With GGA-PBEsol, we obtain for Ca1 In4 Sb2 [C2/m] a Sb–neighbour distance averaged over the 12 closest atoms of 3.367 Å.